Computed values

amorphous-phase InGaZnO4, Ga atom (bonded to 4 O and 1 H; to 4 O without the defect; 1.68 Å from the defect) at interstitial H (charge -1; as H on metal; nearest metals Zn at 1.6 Å, Ga at 1.7 Å, Zn at 3.0 Å, Zn at 3.2 Å and Ga at 3.3 Å) by HSE06 on r2SCAN geometries (remark: such values missed their lab check; a learned potential made the glass; usually not the lowest form at this charge) → ⁷¹Ga quadrupolar coupling constant C_Q 14.8 MHz